Compound; Space group; Method; Magnetocrystalline anisotropy energy per unit volume [MJ/m³]; MCA energy [meV per magnetic atom]
CsAgV2Cl8; P-3; r²SCAN + SOC; 0.012; 0.012